DFT results

O adatoms on Al-terminated D023-ZrAl3(110), 1.47 nm² cell by r2SCAN+rVV10//rev-vdW-DF2 (remark: not checked against measurements; the surface itself rearranges; lies above a mixture of thinner and denser layers in rev-vdW-DF2) → E_f per adsorbate at 8.2 nm⁻² (average, referenced to O2(g)) -4.53 eV, E_f per adsorbate at 12.2 nm⁻² (average, referenced to O2(g)) -4.57 eV, E_f per adsorbate at 16.3 nm⁻² (average, referenced to O2(g)) -4.66 eV
an adlayer of CH3C on Al/Ru-terminated RuAl(110), 1.01 nm² cell by RPBE//rev-vdW-DF2 (remark: not checked against measurements) → ΔEf per adsorbate at 8.9 nm^-2 vs. CH4(g) and H2(g), mean 2.43 eV, ΔEf per adsorbate at 9.9 nm^-2 vs. CH4(g) and H2(g), mean 2.73 eV
P* on Al/Cu-terminated η2-CuAl(001) (b < c < a), 1.23 nm² cell by rev-vdW-DF2 (remark: not checked against measurements; the surface itself rearranges) → ΔEf per adsorbate at 6.5 nm^-2 vs. PH3(g) and H2(g), mean -0.87 eV
Cl/Rh(100) adlayer system with atomic Cl, 1.16 nm² cell by RPBE//rev-vdW-DF2 (remark: at best metastable in rev-vdW-DF2; lies above a mixture of thinner and denser layers in rev-vdW-DF2) → E_f per adsorbate at 12.0 nm⁻² (average, referenced to Cl2(g)) -0.68 eV